Computed values

When the W<sub>In</sub>–O<sub>i</sub> center in InGaZnO<sub>4</sub> (IGZO) [P2/m, #10] (Ga and Zn ordered in rows, charge +1, on the In site with 6 O at 2.17 to 2.23 Å, atom: O with 1 W at 1.99 Å, 2 In at 2.08 Å and 4 O at 2.29 to 2.39 Å, part of the defect) is calculated with PBEsol ΔSCF on r2SCAN geometries (remark: such values missed their lab check), the O 1s BE shift referenced to the mean over O sites in the pristine host is -0.05 eV.

When an O atom (bonded to 2 Si at 1.62 to 1.64 Å with an angle of 132°; 5.3 Å from the defect's centre; 1.6 Å into the amorphous SiO2 from the interface) at a regular Si-Si bond with added F (charge 0; spin moment 1 μB; 0.5 Å into the Si from the interface) in a stack of (001)Si/SiO<sub>2</sub> structure (model no. 3) is calculated with r2SCAN ΔSCF on HSE06 geometries (remark: atoms' shifts narrowly missed their lab check; one small model of the interface; the mean of any spin-split line; the passivant doesn't stay bonded at the defect; the named bond stays whole, and another breaks), the E<sub>B</sub> − ⟨E<sub>B</sub>⟩ for O 1s (average taken inside the amorphous SiO<sub>2</sub> without the defect) is -0.87 eV.

We ran PBEsol ΔSCF on r2SCAN+rVV10 geometries on an O atom (bonded to Ru, and to 2 Ti of the surface) of intact adsorbed RuO4 on O/TiN(111) (1 ML in bulk-continuation N sites, 1/3 of the O present as OH) (1.08 nm⁻² coverage) (remark: not checked against measurements; an idealized termination; partly dissociated, with a bond stretched by over 18%; a bond of the surface opens) and found that its O 1s XPS chemical shift referenced to O bonded to Ru in the free RuO<sub>4</sub> molecule after addition of the adsorbate-free surface's work function is -5.50 eV.

We ran r2SCAN ΔSCF on r2SCAN+rVV10 geometries on an O atom (bonded to C, and to Al of the surface) of intact adsorbed hexafluoroacetylacetone (enol) on a-Al<sub>2</sub>O<sub>3</sub> functionalized with OH at 7.2 groups/nm² (0.90 nm⁻² coverage) (remark: not checked against measurements; one small patch, and a learned potential made the glass; the surface is metastable, as it has a lower form) and found that its core-level O 1s binding-energy shift (relative to O bonded to C in gaseous Hhfac) is -1.20 eV, its initial-state part of the O 1s shift (relative to O bonded to C in gaseous Hhfac) is -0.31 eV and its final-state (screening) part of the O 1s shift (relative to O bonded to C in gaseous Hhfac) is -0.89 eV.

When an O atom (in Cl2MoO; bonded to Mo) of the adsorbed product of the step O-MoOCl3* + H → O-MoOCl2* + HCl (earlier: MoOCl4 binds at O-H and loses Cl as HCl) on α-cristobalite SiO<sub>2</sub>(101) with 4.9 Q³ silanols/nm² (0.61 nm⁻² coverage) is calculated with r2SCAN ΔSCF on r2SCAN+rVV10 geometries (remark: not checked against measurements; the product may have lower forms), the O 1s core-level shift (CLS) from the line of O bound to Mo in gas-phase MoOCl<sub>4</sub> is -1.75 eV, the initial-state contribution to the oxygen 1s chemical shift from oxygen bonded to molybdenum in MoOCl<sub>4</sub> vapour is -1.34 eV and the final-state component ΔE<sub>final</sub> of the O 1s shift from O bonded to Mo in MoOCl<sub>4</sub> gas is -0.41 eV.

When an O atom (neighbours Ga at 1.83 Å (which has 4 O), Ga at 1.92 Å (5 O), Ga at 1.93 Å (4 O)) in amorphous Ga2O3 (defect-free, quenched sample 2) is calculated with r2SCAN ΔSCF (remark: not checked against measurements; a learned potential made the glass), the XPS chemical shift ΔE<sub>b</sub> of the O 1s level relative to its mean in the defect-free film is 0.23 eV.

We ran PBEsol ΔSCF on r2SCAN+rVV10 geometries on an O atom (bonded to C and Al, and to Hf of the surface) of intact adsorbed AlMe2(OiPr) on hydroxylated m-HfO<sub>2</sub>(-111) with terminal and bridging OH coverages of 2.3 and 2.3 nm⁻² (0.76 nm⁻² coverage) (remark: not checked against measurements) and found that its ΔE<sub>B</sub>(O 1s) relative to gas-phase Al(CH3)2(OiPr) (O bonded to C and Al) is -0.47 eV.

We ran r2SCAN ΔSCF on N<sub>O</sub> in bixbyite indium oxide [Ia-3, #206] (charge -1, atom: O with 4 In at 2.14 to 2.30 Å, 2.9 Å from the defect) (remark: such values missed their lab check) and found that its O 1s core-level shift relative to the perfect crystal is -0.65 eV, its initial-state O 1s binding-energy shift with respect to the pristine crystal is -0.63 eV and its final-state term of the O 1s CLS (referenced to the defect-free bulk) is -0.02 eV.